Simulation summary

Formula; Symmetry; System; Theory; Result
HfTaSe2Te2; C2/m; sheet, 2 layers; MS-B86bl; calculated E_gap 0.00 eV
stannite Cu2CdSnS4; I-42m; Si substituting for Sn, 1 in 4; r2SCAN; substitutional energy -0.74 eV